Task: estimate the r2SCAN+rVV10 result for the reaction HfCp(OMe)3 → C8H13HfO3* + H* (by C-H scission; HfCp(OMe)3 = (cyclopentadienyl)trimethoxohafnium) at a full inhibitor layer of acetic acid (bound by AcOH → C2H3O2* + ½ H2; 7.4 per nm²) on clean (110) facet of W (1.48 nm² surface unit cell) (remark: the inhibitors move aside, over an unknown barrier).
Answer: Bader charge of the reacting W atom at the transition state 0.18 e, Bader charge of the reacting C atom at the transition state 0.78 e and Bader charge of the reacting H atom at the transition state -0.34 e